According to GLLB-SC, BeZnTe2 (space group P3m1) has a CBM effective mass of 0.35 m0. According to SCAN, chalcopyrite MgSiP2 (space group I-42d) has a CBM effective mass of 0.35 m0. At the PBEsol level, Li2TaNbO6 (space group R3, #146) (uniaxially strained by +2.4% along [0001]) shows a CBM effective mass of 1.25 m0. At the revPBE level, MgGe3O4 (space group Amm2, #38) shows a CBM effective mass of 0.41 m0. At the GLLB-SC level, In2GeSiO7 (space group Cm, #8) shows a CBM effective mass of 0.36 m0. According to r2SCAN, NaLiMg2F6 (space group Amm2, #38) (pressurized to 10 GPa) has a CBM effective mass of 0.60 m0. According to PBE, BaSrOS (space group P4/mmm, #123) (remark: doubtful) has a CBM effective mass of 0.43 m0. At the PBEsol level, ScGa2AlO6 (space group R3, #146) (under biaxial strain of -2.25% in the (0001) plane) shows a CBM effective mass of 0.39 m0. At the GLLB-SC level, SnSi5 (space group Imm2) (remark: doubtful) shows a CBM effective mass of 0.26 m0. According to optB88-vdW, CdZnNb2S7 (space group C2, #5) ((001) biaxial strain, ε_∥ = +1.5%, ε_⊥ = 0) (remark: doubtful) has a CBM effective mass of 1.29 m0. According to PBE, Mg2CrSeO8 (space group Amm2, #38) (remark: doubtful) has a CBM effective mass of 3.04 m0. According to PBEsol, Ti2N2O (space group Cmc2_1, #36) (uniaxial ε_[100] = +2%, ε_⊥ = 0) (remark: doubtful: the k-points may have missed a band edge, or a crossing of bands) has a CBM effective mass of 0.95 m0.